First-principles data

[HSE06 hybrid DFT] orthorhombic Sc3As2Se [No. 71], (010) face, t_film = 10.8 Å: work function Φ = 3.37 eV